Calculated properties

compound  space group  functional  result
O5 Pb1 Rb1 V1  C2/c, monoclinic  r²SCAN  principal EFG component Vzz at the V site -2.19 ×10²¹ V/m²; ηQ(V) 0.78; V quadrupolar coupling magnitude 2.75 MHz; highest V NQR frequency 0.551 MHz
Be2 Pt1 Zr2  P4/mbm, tetragonal  r²SCAN  σ_abs/V for a small spherical nanoparticle in water at λ = 400–700 nm 16 μm²/μm³; σ_abs/V for a small spherical nanoparticle in water at λ = 700–1350 nm 5.4 μm²/μm³
C24H24MnN6O8S2  P-1  r²SCAN+rVV10  average Bader charge of N -0.76 e; average Bader charge of H 0.24 e; average Bader charge of Mn 1.58 e; average Bader charge of C 0.06 e; average Bader charge of O -1.38 e; average Bader charge of S 3.36 e
Ga1 Pt1 Ti1  P6₃/mmc, hexagonal  r²SCAN  elastic modulus c11 321 GPa; elastic modulus c12 164 GPa; elastic modulus c13 108 GPa; elastic modulus c33 198 GPa; elastic modulus c44 40.6 GPa
As1 Mg2 Rh3  R3̄m, rhombohedral  r²SCAN  principal EFG component Vzz at the Mg site -1.07 ×10²¹ V/m²; ηQ(Mg) 0.00; Mg quadrupolar coupling magnitude 5.17 MHz; highest Mg NQR frequency 1.55 MHz; principal EFG component Vzz at the Rh site -7.03 ×10²¹ V/m²; ηQ(Rh) 0.21
La1 Ni1 Zn11  C2/m, monoclinic  r²SCAN  ρλ product along the least favorable axis 17.3 ×10⁻¹⁶ Ω m²
Cl1 I3 Pa1  C2/m, monoclinic  r²SCAN+rVV10  nearest-neighbour bond length d(Pa–Cl) 2.75 Å; nearest-neighbour bond length d(Pa–I) 2.93 Å
Ag4 Au1  C2/m, monoclinic  r²SCAN  elastic modulus c44 39.7 GPa; elastic modulus c55 31.7 GPa; elastic modulus c66 21.4 GPa; elastic modulus c15 4.1 GPa; elastic modulus c25 10.7 GPa; elastic modulus c35 -15.9 GPa